Within PBEsol, N4 Te1 Zn3 (space group I-42m) is found to have a conduction-band effective mass of 0.05 m_e.

Ga2 In4 P3 Sb3 (space group Pmm2) was studied in PET-MAD-S 1.6 (machine-learned potential), where its compression modulus equals 55 GPa.

B1 Ca1 Pt3 (space group P-6m2) was studied in PBEsol, where its elastic stiffness coefficient c<sub>33</sub> equals 290.6 GPa, its elastic stiffness coefficient c<sub>44</sub> equals 25.24 GPa, its Drude ħω_p (rms average over x, y and z) equals 3.902 eV, its Drude ħω_p (ab-plane component) equals 3.932 eV, its ħω_p,c equals 3.842 eV and its ρ<sub>0λ</sub> averaged over transport directions equals 26.49 10⁻¹⁶ Ω m².

Cd3 Mg3 Se2 Te4 (space group P3m1) was studied in PBEsol (remark: doubtful), where its mean clamped-ion dielectric constant equals 6.782 and its mean long-wavelength refractive index equals 2.604.

Within HSE06, Al1 Ca3 Ga2 Nb1 O14 Si2 (space group C2) (under uniaxial strain of -0.5% in the [100] direction) is found to have a theoretical smallest direct gap of 5.507 eV.

Within SOGGA11, Al4N3As (space group Cm) is found to have a V/N of 12.9 Å3/atom.

BaAl2Se4 (space group Cccm) was studied in r2SCAN+D4, where its V/N equals 28.8 Å3/atom.

Within SCAN, CaRuAl2 (space group P4/mmm) (on the lattice of CaRuGa2) is found to have a near-Fermi-level density of states (DOS, window half-width ≈ 0.2 eV) of 0.341 states/eV per atom and an average band velocity magnitude at E<sub>F</sub> of 4.821 10⁵ m/s.

Ag3 Bi1 In1 Sn1 (space group R3) was studied in OFR2, where its V/N equals 22.0 Å3/atom.

Within HSE03, In3 Rh2 (space group P-3m1) is found to have a V/N of 19.1 Å3/atom.

ZrSiO<sub>4</sub> (zirconium silicate) (space group Pnc2) (at the lattice parameters of TiSiO<sub>4</sub>) was studied in HISS+SOC, where its theoretical smallest direct gap equals 7.131 eV.

Within PBEsol, Fr1 Hg1 Li1 S2 (space group I-4m2) is found to have a theoretical energy band gap of 1.12 eV.

S3 Se3 Te2 Ti4 (space group P3m1) was studied in rVV10, where its elastic stiffness coefficient c<sub>33</sub> equals 43.40 GPa, its elastic stiffness coefficient c<sub>44</sub> equals 6.61 GPa and its Voigt-Reuss-Hill Poisson ratio ν<sub>VRH</sub> equals 0.293.

Ca1 La2 Te3 (space group P-3m1) was studied in SevenNet-l3i5 (machine-learned potential), where its modulus of rigidity (Hill average) equals 13.81 GPa, its modulus of elasticity (Hill average) equals 36.92 GPa, its elastic stiffness coefficient c<sub>11</sub> equals 55.32 GPa, its elastic stiffness coefficient c<sub>12</sub> equals 22.12 GPa, its elastic stiffness coefficient c<sub>13</sub> equals 34.04 GPa and its elastic stiffness coefficient c<sub>33</sub> equals 48.22 GPa.

Within HSE06, HfZr2 (space group P6/mmm) (-0.5% biaxial strain in the (0001) plane) is found to have a near-Fermi-level density of states (DOS, window half-width ≈ 0.2 eV) of 0.514 states/eV per atom, an average band velocity magnitude at E<sub>F</sub> of 3.830 10⁵ m/s, a total energy per atom referenced to zero strain of 0.865 meV per atom and a ⟨σ<sub>∥</sub>⟩ (tension positive) of -1.232 GPa.

Ti3 Y1 (space group Cmcm) (at the lattice parameters of ScTi<sub>3</sub>) was studied in PBEsol, where its ρ(300 K) equals 60.5 μΩ-cm.

Within r2SCAN, Ba3 O9 Sc2 Zr1 (space group P-3m1) is found to have a lattice parameter a of 5.922 Å, a lattice constant c of 7.265 Å, a mass per unit volume of 5.548 g/cc, a mean NN distance of 2.261 Å and a mean bond length at the O site for 2-fold coordination of 2.095 Å.

Within r2SCAN, Ag2 Br6 Ge1 Sn1 (space group R3) (remark: doubtful: this method may have relaxed the cell to another structure than the given one) is found to have a mean clamped-ion dielectric constant of 4.312.

Within r2SCAN, TiNbMoSi5 (space group P4/mmm) is found to have a formation energy per atom of 0.05 eV per atom.

Within PBEsol, Cl4 I2 In2 K1 Y1 (space group P1) is found to have a polycrystalline shear wave velocity of 1.022 km/s and a Debye temperature (elastic) of 103.7 K.

Within r2SCAN+D3(BJ)-ATM, Al1 As2 Ga3 P2 (space group R3m) (biaxial ε<sub>∥</sub> = +2%, (11-20) plane) is found to have a V/N of 21.9 Å3/atom.

Within PET-OMAD-S (machine-learned potential), Al1 Bi2 Ga2 Sb5 (space group R3m) (at the lattice parameters of In<sub>2</sub>Ga<sub>2</sub>AlSb<sub>5</sub>) (remark: without LO-TO splitting) is found to have a highest phonon wavenumber at q = 0 (without LO–TO splitting) of 309 cm⁻¹.

CuAl3As2Te2 (space group P-4m2) was studied in LDA, where its V/N equals 24.1 Å3/atom.

Cu2SnTe3 (space group Imm2) (at 3 GPa) was studied in PBEsol, where its V/N equals 26.6 Å3/atom.

Li3SbS4 (space group I-42m) was studied in r2SCAN, where its mass per unit volume equals 2.579 g/cc, its mean NN distance equals 2.385 Å, its lattice parameter a equals 5.654 Å, its lattice constant c equals 10.91 Å and its mean bond length at the Li site for 4-fold coordination equals 2.445 Å.

Within vdW-DF3-opt1, Cu4 In1 La1 (space group F-43m) (biaxial ε<sub>∥</sub> = +2%, (001) plane) is found to have a total energy per atom referenced to zero strain of 3.661 meV per atom and a ⟨σ<sub>∥</sub>⟩ (tension positive) of 2.250 GPa.

Within HSE06, NbW4Mo (space group P-1) is found to have a theoretical energy band gap of 0.00 eV.

Ca1 Cl2 N2 (space group C2/m) (biaxial ε<sub>∥</sub> = +1.6%, (001) plane) was studied in vdW-DF-cx, where its total energy per atom referenced to zero strain equals 1.389 meV per atom and its ⟨σ<sub>∥</sub>⟩ (tension positive) equals 0.558 GPa.

Within PBEsol, Ga1 In1 Lu1 N5 Sc2 (space group Imm2) is found to have a formation energy per atom of -1.15 eV per atom.

Within PBEsol, In1 S2 Y1 (space group R-3m) is found to have a V/N of 24.5 Å3/atom.

Within TM, C2 Ge1 Ta4 Zn1 (space group P-6m2) (at the lattice parameters of V<sub>4</sub>ZnGeC<sub>2</sub>) is found to have a near-Fermi-level density of states (DOS, window half-width ≈ 0.2 eV) of 0.423 states/eV per atom.

Al1 Mn3 Sn2 (space group Cmmm) was studied in PBEsol (remark: not the ground state; doubtful: two programs disagree under PBEsol), where its total magnetic moment per atom equals 1.15 Bohr magnetons per atom.